| crystal | system | theory | remark | result |
|---|---|---|---|---|
| pristine amorphous Al₂O₃ | reaction RuCp2 → Ru(C5H5)* + C5H5* (RuCp2 = bis(cyclopentadienyl)ruthenium), 1.11 nm² cell, gas at 10 Pa | transition-state theory on r²SCAN+rVV10 | this method missed its lab check on sticking probabilities; a lower path may exist; one patch of a glass that a learned potential made | log10 of the reverse rate constant in s⁻¹ (250 °C) 3.0 |
| bare W(110) | reaction Ta(NtBu)(NMe2)3 → C10H26N4Ta* + H* (by C-H scission; Ta(NtBu)(NMe2)3 = (tert-butylimido)tris(dimethylamido)tantalum) at a full inhibitor layer of aniline (bound by aniline → C6H6N* + ½ H2; 2.7 per nm²), less one molecule per cell,, 1.48 nm² cell, gas at 10 Pa | transition-state theory on r²SCAN+rVV10 | not checked against measurements; with estimated vibrations | log10 of the reverse rate constant in s⁻¹ (250 °C) 2.8; log10 of the reaction probability per collision (250 °C) -4.4 |
| clean (100)-oriented TiN surface | reaction Ir(acac)3 → IrC5H7O2* + C5H7O2* + C5H7O2* (in which further bonds part too; Ir(acac)3 = tris(acetylacetonato)iridium), 1.78 nm² cell, gas at 10 Pa | transition-state theory on optB88-vdW//r²SCAN+rVV10 | r2SCAN+rVV10 missed its lab check on sticking probabilities; a structure isn't fully relaxed; other bonds change too | log10 of the reverse rate constant in s⁻¹ (250 °C) -9.3 |
| model of the native oxide film on cobalt, wurtzite CoO(0001) with bridging OH at a surface density of 5.7 nm⁻² | reaction O-H* + Hf(NMe2)4 → O-Hf(NMe2)3* + HNMe2 (Hf(NMe2)4 = tetrakis(dimethylamido)hafnium) at a full inhibitor layer of butylphosphonic acid (bound by BuPO3H2 → PC4H10O3* + H*; 2.8 per nm²), less one molecule per cell,, 1.40 nm² cell, gas at 10 Pa | transition-state theory on rev-vdW-DF2//r²SCAN+rVV10 | not checked against measurements; a product has no bond to the surface, and might desorb; from a constrained structure, not a true saddle; the true top may be higher; this method nearly closes the oxide's gap; with estimated vibrations | log10 of the reverse rate constant in s⁻¹ (250 °C) 4.1 |
| Mo (110), bare | reaction MoO2Br2 → MoO2Br* + Br* at a full inhibitor layer of butanethiol (bound by BuSH → C4H9S* + ½ H2; 5.9 per nm²), 1.54 nm² cell, gas at 10 Pa | transition-state theory on rev-vdW-DF2//r²SCAN+rVV10 | not checked against measurements; from a constrained structure, not a true saddle; other bonds change too; the inhibitors move aside, over an unknown barrier; the top may be a constrained point on the way into the layer; with estimated vibrations | log10 of the reverse rate constant in s⁻¹ (400 °C) -13.3 |
| a-HfO₂ with a surface OH coverage of 6.7 per nm² | reaction O-H* + HfI4 → O-HfI3* + HI at a full inhibitor layer of bis(dimethylamino)dimethylsilane (bound by SiMe2(NMe2)2 + H* → SiC4H12N* + C2H7N; 1.7 per nm²), less one molecule per cell,, 1.19 nm² cell, gas at 10 Pa | transition-state theory on r²SCAN+rVV10 | not checked against measurements; from a constrained structure, not a true saddle; one patch of a glass that a learned potential made; other bonds change too; the top may be a constrained point on the way into the layer; with estimated vibrations | log10 of the reverse rate constant in s⁻¹ (250 °C) 2.6 |
| amorphous SiO2 with 4.1 OH per nm² | reaction O-[C10H23Si]* + HfCp(NMe2)3 → O-Hf(C5H5)(NMe2)2* + [C10H23Si]NMe2 (HfCp(NMe2)3 = (cyclopentadienyl)tris(dimethylamido)hafnium) at a full inhibitor layer of (dimethylamino)dimethyl(octyl)silane (bound by SiMe2(nOct)(NMe2) + H* → SiC10H23* + C2H7N; 2.8 per nm²), 1.45 nm² cell, gas at 10 Pa | transition-state theory on HSE06-D3(BJ)//r²SCAN+rVV10 | not checked against measurements; a higher saddle may lie on the way; a spectator ligand has slipped on or left its metal; an unconfirmed saddle; one patch of a glass that a learned potential made; the slab has a lower form; with estimated vibrations | log10 of the reverse rate constant in s⁻¹ (250 °C) 8.4 |
| Ir (111), bare | reaction RuCp2 → C10H9Ru* + H* (by C-H scission; RuCp2 = bis(cyclopentadienyl)ruthenium), 1.02 nm² cell, gas at 10 Pa | transition-state theory on optB88-vdW//r²SCAN+rVV10 | r2SCAN+rVV10 missed its lab check on sticking probabilities; a higher saddle may lie on the way | log10 of the reverse rate constant in s⁻¹ (250 °C) 1.0; log10 of the reaction probability per collision (250 °C) 0.0 |
| bare Cu(111) | reaction Ta(NtBu)(NMe2)3 → Ta(NtBu)(NMe2)2* + NMe2* (Ta(NtBu)(NMe2)3 = (tert-butylimido)tris(dimethylamido)tantalum) at a full inhibitor layer of butanethiol (bound by BuSH → C4H9S* + ½ H2; 6.1 per nm²), 1.48 nm² cell, gas at 10 Pa | transition-state theory on r²SCAN+rVV10 | not checked against measurements; a higher saddle may lie on the way; a product has no bond to the surface, and might desorb; a surface atom is drawn up, over an unknown barrier; from a constrained structure, not a true saddle; includes a rearrangement of the surface; with estimated vibrations | log10 of the reverse rate constant in s⁻¹ (250 °C) 7.3 |
| bare Ru(0001) | reaction RuO4 → RuO3* + O* at a full inhibitor layer of benzenethiol (bound by PhSH → C6H5S* + ½ H2; 1.9 per nm²), 1.57 nm² cell, gas at 10 Pa | transition-state theory on rev-vdW-DF2//r²SCAN+rVV10 | not checked against measurements; an unconfirmed saddle; its electronic state is in doubt; the inhibitors move aside, over an unknown barrier; with estimated vibrations | log10 of the reverse rate constant in s⁻¹ (250 °C) 5.1; log10 of the reaction probability per collision (250 °C) 0.0 |
| Si0.5Ge0.5(100), with OH on each dimer's Si and H on its Ge, on alternate sides of the row | reaction O-H* + MoF6 → O-MoF5* + HF, 1.22 nm² cell, gas at 10 Pa | transition-state theory on r²SCAN+rVV10 | this method missed its lab check on sticking probabilities; one random arrangement of the alloy | log10 of the reverse rate constant in s⁻¹ (250 °C) 5.0; log10 of the reaction probability per collision (250 °C) -0.4 |